When Pt dissolved in hexagonal tantalum(III) nitride (P-6m2) (Δμi ≤ 0 and vacancy E_f ≥ 0 as the only bounds on the rich limits, no limits from other compounds) is calculated with optB86b-vdW on r2SCAN geometries (remark: the same calculation in r2SCAN missed its lab check; this route is in doubt), the equilibrium activation energy of diffusion by N vacancies, from its most stable site (Ta-rich) is 8.16 eV and the equilibrium activation energy of diffusion by N vacancies, from its most stable site (N-rich) is 16.16 eV. We ran RPBE on r2SCAN geometries on dissolved Ge in ZrN (Fm-3m) (rich limits set by the pure elements or spontaneous vacancies, ignoring other compounds) (remark: the same calculation in r2SCAN missed its lab check) and found that its equilibrium activation energy of diffusion by N vacancies, from its most stable site (Zr-rich) is 3.06 eV and its equilibrium activation energy of diffusion by N vacancies, from its most stable site (N-rich) is 7.11 eV.